We ran r2SCAN shifted to the HSE06 gap on scandium(III) selenide (Immm) and found that its calculated onset above band gap is 0.75 eV, its onset of direct absorption at 10 per μm is 2.55 eV, its direct absorption at 589 nm is 0.00 per μm and its efficiency of an ideal solar cell 0.5 μm thick by direct absorption is 11.0 %.